Calculated properties

Compound  System  Method  Remark  Mean H₂O uptake energy per molecule, relative to the adsorbate-free film (negative if downhill) [eV]
unsupported 2-cation-layer (111) slab cleaved from ferroelectric o-Hf₀.₅Zr₀.₅O₂ (Pca21)  polar axis along c, alternating Hf and Zr planes, 4 H₂O adsorbed per 45 Å² surface cell on each side  r2SCAN+rVV10  this method missed its lab check; includes the effect of the field from its faces' net charge  -1.276